[r²SCAN+rVV10] InTeI (space group Pmn21): formation energy = -0.5 eV/atom
[HSE06 with spin-orbit coupling] Tl5BiGe2I12 (space group R3): Rashba coefficient of the conduction edge in HSE06 = 0.60 eV Å, share of the conduction edge's spins on one axis in HSE06 = 41 %, overall share of the conduction edge's spins on one axis in HSE06 = 39 %, valley splitting of the valence edge in HSE06 = 0.000 meV, excess of the least direct gap over the band gap with spin-orbit coupling in HSE06 = 0.01 eV
[r2SCAN meta-GGA] CoBe₄ (space group P3̄m1, trigonal): formation energy = 0.0 eV/atom
[HSE06 hybrid DFT] Li₄MgSb₂ (space group R3̄m, rhombohedral): calculated band gap = 0.5 eV
[HSE06, of the electrons alone, at long wavelengths] B-Ta₂O₅ (space group C2/c, monoclinic): birefringence = 0.160, refractive index = 2.172 [lab value: Ta2O5 (phase not stated): refractive index = 2.28 (at 400 nm)]
[r²SCAN+rVV10] Cs₂Hg₃Se₄ (space group C222, orthorhombic): volume = 32 Å³/atom
[HSE06 hybrid DFT] PtS2Cl6 (space group P-1): calculated least direct gap = 3.07 eV
[r²SCAN+rVV10] CaPdN (space group P4/nmm, tetragonal): highest plasma frequency = 2.35 eV, ratio of the highest to the middle plasma frequency = 1.1
[r2SCAN meta-GGA] CaCo₂PtO₆ (space group Cmcm, orthorhombic): formation energy = -1.6 eV/atom
[rev-vdW-DF2] BiMgI₂ (space group R3̄m, rhombohedral), ISPIN = 1: volume = 36 Å³/atom
[r²SCAN+rVV10] Na3YI6 (space group R3): magnetic moment = 0.0 μB/atom
[r²SCAN+rVV10] Y₂AsTe₃ (space group P4̄m2, tetragonal): volume = 27 Å³/atom